Simulation summary

ordered BeSe0.5S0.5 [Imma]
functional: r2SCAN
remark: doubtful: it includes the strain energy of another functional's geometry
E_f: -0.92 eV atom⁻¹

CNNbTi [Pmma]
functional: AM05
remark: doubtful: it includes the strain energy of another functional's geometry
E_f: -1.09 eV atom⁻¹

AgEuFS [P4/nmm]
functional: r2SCAN
E_f: -2.24 eV atom⁻¹

Pb2Sn3HgS6 [Cm]
functional: HSE06
E_f: -0.39 eV atom⁻¹

Ca4SeSF4 [Cmmm]
functional: r2SCAN
E_f: -3.42 eV atom⁻¹

Nb3Zr [Fm-3m]
functional: HSE06
remark: doubtful: it includes the strain energy of another functional's geometry
E_f: 0.13 eV atom⁻¹

HMg2N [R-3m]
functional: PBEsol+D3
remark: doubtful: it includes the strain energy of another functional's geometry
E_f: -0.58 eV atom⁻¹

LaInSb2Te6 [Imm2]
functional: HSE06
E_f: -0.41 eV atom⁻¹

LaGaOSe2 [Aem2]
functional: PBEsol
E_f: -1.83 eV atom⁻¹

AlCNSi [P3m1]
functional: PET-OMat-S (machine-learned potential)
E_f: -0.82 eV atom⁻¹

ScAgS2 [P3m1]
functional: RPA@r2SCAN
E_f: -1.47 eV atom⁻¹

Au2Cl6SnSr [R-3]
functional: r2SCAN
E_f: -1.16 eV atom⁻¹